First-principles data

## Tb4FeNi3C3 (No. 40)
r2SCAN results
density: 8.36 g/cm^3
energy above the lowest-energy combination of other phases: 91 meV per atom
DOS at the Fermi level: 0.42 per eV per atom

## CuCoB2O5 (No. 2)
r2SCAN+U results
computed bandgap energy: 1.66 eV

## NaTlBr4 (No. 14), (001) face
r2SCAN+rVV10 results
specific surface energy: 0.15 J/m2

## Zr5B3 (No. 166)
r2SCAN results
formation energy per atom: -0.39 eV/atom

## AlTi4Mo16S32 (No. 215)
a learned potential, on a structure that the potential relaxed and DFT didn't results
V_MLIP (MLIP-relaxed geometry, not DFT-relaxed): 17.90 Å3/atom
MLIP formation energy (MLIP-relaxed structure, no DFT relaxation): -0.904 eV/atom
ML-potential decomposition energy (negative if stable, structure relaxed by the potential and not by DFT): 117 meV per atom

## monoclinic lithium iron(III) phosphate
r2SCAN+U results
density: 3.12 g/cm^3
energy above the lowest-energy combination of other phases: -6 meV per atom

## Cd2Ga3P3Se2 (No. 194)
r2SCAN+rVV10 results
density: 4.95 g/cm^3
energy above the lowest-energy combination of other phases: 333 meV per atom
cohesive energy Ec: 3.05 eV/atom
DOS at the Fermi level: 0.46 per eV per atom

## Fe5In3O12 (No. 162)
r2SCAN+U results
volume: 11.5 Å3/atom

## Ti3Ta3Mn6Ge5Si (Amm2)
r2SCAN+DMFT at 600 K with a fixed double counting results
magnetic-ion contribution to the states at the poorer edge of the DMFT gap (0 if there is no gap or a wide band sets it): 0.00 %

## IrV2O6 (No. 136)
r2SCAN results
formation energy per atom: -2.06 eV/atom

## Fe6InRh5O18 (No. 143)
r2SCAN+U results
modulus of rigidity: 81 GPa
elastic modulus: 216 GPa

## Sr2Ga4Al2O11 (R-3c)
r2SCANh results
formation energy per atom: -2.68 eV/atom

## Ba3Zn3N4 (P-1)
r2SCAN results
net magnetic moment μ: 0.00 μB/atom

## LaNi2Pt3 (No. 191)
r2SCAN results
density: 13.84 g/cm^3
energy above the lowest-energy combination of other phases: -15 meV per atom
cohesive energy Ec: 5.76 eV/atom
DOS at the Fermi level: 0.76 per eV per atom

## K3InAs2 (No. 72)
r2SCAN+rVV10 results
density: 3.21 g/cm^3
energy above the lowest-energy combination of other phases: -21 meV per atom
cohesive energy Ec: 2.53 eV/atom

## Ba6Si (R-3)
r2SCAN results
remark: the magnetic order is undecided
net magnetic moment μ: 0.25 μB/atom

## FrBiPo2 (R-3m)
r2SCAN+rVV10 results
formation energy per atom: -0.55 eV/atom

## HfZrTiMo3 (No. 187)
r2SCAN results
density: 9.25 g/cm^3
cohesive energy Ec: 5.73 eV/atom
DOS at the Fermi level: 0.77 per eV per atom

## MgNb (P21/m)
r2SCAN results
volume: 20.5 Å3/atom

## Ni3Ga2As (No. 31), (011) face, spin-unpolarized
r2SCAN results
specific surface energy: 1.47 J/m2

## L21 Fe2TiGe, (311) face, spin-unpolarized
r2SCAN results
specific surface energy: 3.11 J/m2

## Ba3MoOSe4 (No. 2)
r2SCAN results
formation energy per atom: -1.97 eV/atom

## Ti15CrAl16 (P4/mmm)
r2SCAN results
volume: 16.1 Å3/atom

## Li2AuBi (No. 62)
r2SCAN+D4 results
net magnetic moment μ: 0.00 μB/atom